First-principles data

- adsorbate-free Ru(0001), surface Ru atom (bonded to 9 Ru, and to Cl of the adsorbate; level with the adsorbate-free surface's top heavy atom; one of 7 alike) beside reacted Si2Cl6 (split into ClSi (on Ru), 3 × Cl (on Ru) and Cl2Si (on Ru)), areal coverage of 0.99 per square nanometer: r2SCAN on r2SCAN+rVV10 geometries (remark: other products may be lower) Bader charge of Ru (ground state) 0.10 e, Bader charge of Ru (with the core hole, counting its charge) -0.19 e, range of the initial-state Ru 3d5/2 shifts over the like atoms (highest less lowest) 0.12 eV
- pristine RuAl(110), surface Ru atom (bonded to 6 Al and 4 Ru, and to C and O of the adsorbate; 0.1 Å above the adsorbate-free surface's top heavy atom; one of 2 alike) beside intact adsorbed Co(CO)3(NO), areal coverage of 1.00 per square nanometer: r2SCAN on r2SCAN+rVV10 geometries (remark: at best metastable, as a reacted form is lower) Bader charge of Ru (ground state) -1.47 e, Bader charge of Ru (with the core hole, counting its charge) -1.34 e, range of the initial-state Ru 3d5/2 shifts over the like atoms (highest less lowest) 0.08 eV